bond-breaking step CH3OH* → CH2OH* + hydrogen adatom on ruthenium (0001) with a preadsorbed CH2CHCH2 density of 2.9 nm⁻², supercell area of 1.02 nm² by r²SCAN+rVV10//rev-vdW-DF2 (remark: the same calculation in rev-vdW-DF2 missed its lab check on clean surfaces' barriers; it binds differently on the clean surface) => ΔE_TS relative to the clean surface (gas-phase reference for both) 0.36 eV